Ca2Ag3In2 (C2/m), (100) surface, 15.3 Å film; DFT (LDA) (remark: doubtful: it includes the strain energy of another functional's geometry); surface energy: 0.92 J/m2
orthorhombic Al5 Cu2 Ni3 (Cmmm), (100) face, d_slab = 6.1 Å; DFT-PBEsol; surface energy: 1.56 J/m2
Ir8Rh (I4/mmm), (100) surface, 16.2 Å film; DFT-PBEsol; surface energy: 3.43 J/m2
PdCo3SiGe3 (Cm), (010) surface, 8.9 Å film; GAM (remark: doubtful: it includes the strain energy of another functional's geometry); surface energy: 1.38 J/m2